First-principles data

| Crystal | Symmetry | System | experiment | Theory | Remark | Result |
|---|---|---|---|---|---|---|
| ordered GaTe<sub>0.25</sub>Se<sub>0.75</sub> | P6<sub>3</sub>mc | uniaxial [1-100] strain of +1.5%, laterally clamped | - | HSE06@PBE | - | calculated band gap E<sub>g</sub> 0.9 eV |
| LiMnI4 | P2/m | - | - | r2SCAN+rVV10 | - | electronic DOS in a window of about ±0.2 eV centered on the Fermi energy 0.361 states/eV per atom; degree of spin polarisation around E<sub>F</sub> 86.18 %; largest local spin magnetic moment μ<sub>spin</sub> 4.095 Bohr magnetons |
| CsRbPdSi<sub>2</sub> | P3m1 | - | - | DFT-LDA | without LO-TO splitting | highest phonon wavenumber at q = 0 (without LO–TO splitting) 649 cm^-1 |
| VRuCoSi<sub>3</sub> | Pmm2 | - | - | HSE | - | calculated band gap E<sub>g</sub> 0.0 eV |
| LuNiIn<sub>2</sub> | Cmcm | - | - | DFT-LDA | - | electronic DOS in a window of about ±0.2 eV centered on the Fermi energy 0.428 states/eV per atom |
| La<sub>4</sub>ScGa<sub>3</sub>O<sub>12</sub> | P-1 | in the unit cell of La<sub>4</sub>AlGa<sub>3</sub>O<sub>12</sub> | - | r²SCAN | - | calculated smallest valence-to-conduction band gap at the same k-point 5.085 eV |
| Bi<sub>3</sub>Sb<sub>2</sub>Se<sub>2</sub> | C2/m | - | - | DFT-LDA | - | electronic DOS in a window of about ±0.2 eV centered on the Fermi energy 0.303 states/eV per atom |
| K2AuGaF6 | C2/m | - | - | HSE | - | electron effective mass 0.87 mₑ |
| Cs<sub>2</sub>SnGeI<sub>6</sub> | R3m | uniaxially strained by +1% along [11-20] | - | PET-MAD-S 1.6 (machine-learned potential) | doubtful: the cells may differ in a second way, such as a distortion that only some of them made, so their differences needn't come from the stated change | V/N 47 Å³ per atom |
| NbRu<sub>4</sub>Al | F-43m | - | - | HSE | without LO-TO splitting | highest phonon wavenumber at q = 0 (without LO–TO splitting) 347 cm^-1 |
| PdNi5Te6Se2 | R3m | -1% biaxial strain in the (0001) plane | - | GGA-PBEsol | - | electronic DOS in a window of about ±0.4 eV centered on the Fermi energy 0.589 states/eV per atom; strain energy per atom 1.588 meV atom⁻¹; ⟨σ<sub>∥</sub>⟩ (tension positive) -1.117 GPa |
| Sc<sub>2</sub>Rh<sub>4</sub>ZnPb | R-3m | - | - | GGA-PBEsol | without LO-TO splitting | highest phonon wavenumber at q = 0 (without LO–TO splitting) 251 cm^-1 |
| vanadium monotelluride | Cmcm | ε<sub>biax</sub> = -1% in the (001) plane | - | PBEsol+DMFT | - | calculated band gap E<sub>g</sub> 0.0 eV |
| SrCaMg2Ag4 | Pmm2 | +1.2% biaxial strain in the (010) plane | - | r2SCAN+rVV10 | - | electronic DOS in a window of about ±0.2 eV centered on the Fermi energy 0.444 states/eV per atom |
| FeMo | P4/nmm | - | FeMo (P42/mnm): density = 9 g/cm³ | r²SCAN | not the ground state | crystal density 9.110 g/cm3; ⟨d<sub>NN</sub>⟩ 2.595 Å; lattice constant a 3.081 Å; lattice constant c 5.828 Å; average nearest-neighbor distance at the 8-coordinate Fe site 2.595 Å |
| CdZn3O4 | R-3m | - | - | SevenNet-0+D3(BJ) (machine-learned potential) | - | ΔE<sub>f</sub> -1.3 eV/atom |